Calculated properties

| Formula | Case | Theory | Maximum Hirshfeld spin on an individual methyl ligand | OiPr spin population (Hirshfeld) |
|---|---|---|---|---|
| gaseous AsMe2(OiPr)⁺ | doublet, cation of: isopropoxydimethylarsine | ωB97X-D3(BJ) | 0.11 | 0.20 |